First-principles data

The point defect $\mathrm{Ni_{Ti}}$ in rutile TiO$_2$ (net magnetization 1 μB (q = -1), 2 μB (q = -2)) was studied in HSE06 (remark: depends on the cell's size; the host also self-traps holes; such energies were too low in their lab check), where its vertical photoionization energy (hole release from charge -1) equals 2.03 eV.
An O atom (bonded to 1 In and 3 Zn; 3.89 Å from the defect) at an O vacancy holding two H (charge +2; as one H on metal and a hydroxyl; the missing O was bonded to 2 In and 2 Zn; nearest metals In at 2.1 Å, In at 2.1 Å, Zn at 2.2 Å, Zn at 2.5 Å and Ga at 3.4 Å) in InGaZnO$_4$ quenched into the amorphous state at 3 K ps⁻¹ was studied in r2SCAN (remark: not checked against measurements; a learned potential made the glass; without the cell's charged background, about 0.2 eV higher per unit of positive charge; with the core hole its sign may differ), where its initial-state O 1s binding-energy shift (relative to its element's mean in the defect-free film) equals 0.07 eV and its initial-state O 1s binding-energy shift (relative to the same atom without the defect) equals 0.08 eV.